DFT results

When an O atom (bonded to 2 In and 1 Ga; 2.87 Å from the defect) at an O vacancy (charge +2; the missing O was bonded to 2 In and 2 Zn; nearest metals In at 2.2 Å, Zn at 2.3 Å, Zn at 2.4 Å, In at 2.5 Å and In at 3.4 Å) in non-crystalline In–Ga–Zn oxide with [In]:[Ga]:[Zn] = 4:2:3 is calculated with LAK on r²SCAN geometries (remark: such values missed their lab check; a learned potential made the glass), the ¹⁷O quadrupole coupling C_Q (eQV_zz/h) is 5.13 MHz. We ran optB88-vdW//rev-vdW-DF2 on CO adsorbed on the Co/Si termination of CoSi2(110) (remark: the same calculation in rev-vdW-DF2 missed its lab check on binding energies) and found that its ΔG_ads (harmonic approximation, 200 °C, 10 Pa) is -0.55 eV, its ΔG_ads (harmonic approximation, 300 °C, 10 Pa) is -0.32 eV and its ΔG_ads (harmonic approximation, 400 °C, 10 Pa) is -0.10 eV. We ran PBE0-D3(BJ)/SMD//B3LYP-D4 on the aqueous cleavage of the Si-Sn bond of Si(OH)3-SnH3 (a cluster model of SiGeSn) by HF2⁻ (3 further explicit waters, etchant at 1 mol/L, associative path) (remark: this method missed its lab check; in ωB97M-V/SMD it lies below a neighboring minimum, so is no barrier from that side) and found that its Gibbs energy of the Si–Sn cleavage transition state (TS2) at 25 °C measured from the reactants at infinite separation is 26.0 kJ/mol. When wurtzite Al0.67Sc0.33N alloyed with La at 16.7% of the cation sites ((0001) film, -2% epitaxial strain, one Al24Sc16La8N48 SQS supercell, single-domain state) is calculated with r2SCAN (remark: the same calculation in r2SCAN+rVV10 missed its lab check), the piezoelectric modulus d33,f of a laterally clamped film along the surface normal is 6.99 pm/V. When wurtzite Al0.67Sc0.33N doped with Zn on 18.8% of cation sites and charge-compensated by vacancies on 6.25% of the N sites (zero stress, single Al23Sc16Zn9N45 SQS, homogeneous polarization switching via the nonpolar h-BN-like phase) is calculated with PBEsol (remark: the same calculation in r2SCAN+rVV10 missed its lab check; real films switch at far lower fields), the intrinsic coercive field from the maximum slope of the switching path, forward is 9.2 MV/cm and the ideal coercive field from the steepest point of the switching energy profile, backward is 5.7 MV/cm. We ran PBE0-D3(BJ) on the gas-phase reaction Ru(C6H6)(cod) → Ru(cod) + C6H6 (cod: 1,5-cyclooctadiene) (remark: not checked against measurements) and found that its bond dissociation enthalpy, ΔH_298 is 236.7 kJ/mol and its reaction entropy at a temperature of 298 K and a pressure of 1 bar is 180 J/(mol K). When substitutional Hf at the Ni site 0.7 Å below the Si-terminated NiSi2(111) surface is calculated with RPBE on rescaled rev-vdW-DF2 geometries (remark: the same calculation in rev-vdW-DF2 missed its lab check on pure metals; reference state: a whole plane shifted sideways, so it may depend on the slab's size; reference state: metastable, as a structure with a displaced host atom lies lower), the E_seg (vs. equivalent site 3.8 Å deep, negative when this site is preferred) is -1.27 eV. We ran PBE0-D3(BJ) on the gas-phase reaction InCp + HF → InF + CpH and found that its absolute value of the TS imaginary frequency is 848 cm⁻¹, its RTS(F-H) for bond breaking is 1.176 angstrom, its RTS(In-C) for bond breaking is 3.414 angstrom, its RTS(C-H) for bond formation is 1.386 angstrom and its RTS(In-F) for bond formation is 2.217 angstrom.